Calculated properties

| formula | space group | system | functional | work function [eV] |
|---|---|---|---|---|
| NbMo | Cmmm, no. 65 | (131) slab | r²SCAN | 3.86 |
| Y3AgN | Imma, no. 74 | (130) slab | r²SCAN | 2.78 |
| Y2N | R-3m, no. 166 | (10-14) slab | r²SCAN+rVV10 | 2.89 |
| TiTa3Nb2 | Cmmm, no. 65 | (110) slab | r²SCAN | 3.84 |